DFT results

According to DFT (r2SCAN), LiSbS2 in R-3m has a formation energy of -0.73 eV/atom.

At the DFT (r2SCAN) level, MoPt2-type CrNi2 in #71 shows a formation energy of 0.01 eV/atom.

According to hybrid DFT (HSE06), orthorhombic BaCu2O4 in #65 has a formation energy of -1.24 eV/atom.

According to optB88-vdW, pyrite-type RhTe2 has a formation energy of -0.37 eV/atom.

At the DFT (r2SCAN) level, tetragonal Nd6YGa in #123 shows a formation energy of -0.15 eV/atom.

According to DFT (r2SCAN), hexagonal ZrNbB4 in #191 has a formation energy of -0.92 eV/atom.

In the lab, Be4B (P4/nmm) shows a formation enthalpy of -18.8 kcal/mol (298 K). At the DFT (r2SCAN) level, Be4B in I4/m shows a formation energy of 0.32 eV/atom.

According to DFT (r2SCAN), orthorhombic LiAlSiS4 in #23 has a formation energy of -1.13 eV/atom.

According to HSE06+D3, rhombohedral AlSbTe3 in #160 has a formation energy of -0.24 eV/atom.

At the DFT (r2SCAN) level, Rh3Cu2Al5 in R-3m shows a formation energy of -0.77 eV/atom.

At the DFT (r2SCAN) level, SbAs in P213 shows a formation energy of 0.03 eV/atom.

According to DFT (r2SCAN), YMg4Zr4 in I4/mmm has a formation energy of 0.00 eV/atom.

According to hybrid DFT (HSE06), triclinic Li5Nb5WO18 in #1 has a formation energy of -2.55 eV/atom.

At the DFT (r2SCAN) level, rhombohedral LuCuO2 in #166 shows a formation energy of -2.57 eV/atom.

According to hybrid DFT (HSE06), rhombohedral CdAlSbTe in #160 (without spin polarization) has a formation energy of -0.41 eV/atom.

At the r2SCAN+rVV10 level, orthorhombic MgMoSeO6 in #18 shows a formation energy of -1.91 eV/atom.